{"formula": "YGe3", "sg": "Cmcm", "xc": "DFT-r2SCAN", "V/N [Å^3/atom]": 21}
{"formula": "CsRbKCu3AsP", "sg": "R3m", "case": "1 + 1 superlattice", "xc": "DFT-HSE06", "V/N [Å^3/atom]": 28}
{"formula": "Ba₂SrMgSe₂S₂", "sg": "P2/m", "case": "periodic 2/2 multilayer", "xc": "MACE-MPA-0 (machine-learned potential)", "V/N [Å^3/atom]": 30}
{"formula": "Hf₂OsIn₃ intermetallic", "sg": "P6₃/mmc", "xc": "HISS", "V/N [Å^3/atom]": 20}